1. Ru (0001), bare, tricarbonyl(1,3-cyclohexadiene)ruthenium adsorbed on a full inhibitor layer of acetylacetone (enol) (bound by Hacac → C5H7O2* + ½ H2; 2.5 per nm²), 1.57 nm² cell: r2SCAN+rVV10 d_min(H_molecule–C_inhibitor) 2.53 angstrom, height of the precursor's Ru relative to the undisturbed layer's topmost non-H atom 0.7 angstrom, net Bader charge of the adsorbed molecule -0.02 e
2. W (110), bare, bis(ethylbenzene)molybdenum adsorbed on a full inhibitor layer of butylphosphonic acid (bound by BuPO3H2 → PC4H10O3* + ½ H2; 5.4 per nm²), 1.48 nm² cell: r2SCAN+rVV10 d_min(H_molecule–C_inhibitor) 2.59 angstrom, height of the precursor's Mo relative to the undisturbed layer's topmost non-H atom 3.1 angstrom, net Bader charge of the adsorbed molecule 0.01 e
3. clean TiN(100) surface, bis(ethylbenzene)molybdenum adsorbed on a full inhibitor layer of 3-hexyne (bound by hexyne → C6H9* + ½ H2; 2.8 per nm²), 1.78 nm² cell: r2SCAN+rVV10 (remark: its electronic state is in doubt) d_min(H_molecule–C_inhibitor) 2.62 angstrom, height of the precursor's Mo relative to the undisturbed layer's topmost non-H atom 2.4 angstrom, net Bader charge of the adsorbed molecule 0.09 e
4. amorphous HfO2 with 6.7×10¹⁴ OH/cm², tetrakis(dimethylamido)hafnium adsorbed on a full inhibitor layer of acetylacetone (enol) (bound by Hacac + OH* → C5H7O2* + H2O; 3.3 per nm²), 1.19 nm² cell: r2SCAN+rVV10 (remark: one patch of a glass that a learned potential made) d_min(H_molecule–C_inhibitor) 2.53 angstrom, height of the precursor's Hf relative to the undisturbed layer's topmost non-H atom 2.4 angstrom, net Bader charge of the adsorbed molecule -0.01 e